First-principles data

Formula & Symmetry & Functional & DOS effective mass m$_d$* of the conduction band [m₀] & Effective density of states in the conduction band at 300 K [cm^-3] & Energy separation between the two lowest conduction bands [eV] & Effective mass (holes) [m₀] & Density-of-states mass m$_d$* for holes [m₀] & N$_v$ at 300 K [cm^-3] \\
\hline
Ca$_2$Cl$_8$PbSr & P2/m & r2SCAN+rVV10 & 2.8 & 1.2e+20 & 0.12 & 1.4 & 1.7 & 5.3e+19 \\